{"compound": "Ni₂Co₄FeMn", "space_group": "No. 156", "system": "under biaxial strain of +1% in the (0001) plane", "method": "PBEsol", "mean atomic volume [Å^3/atom]": 10.5}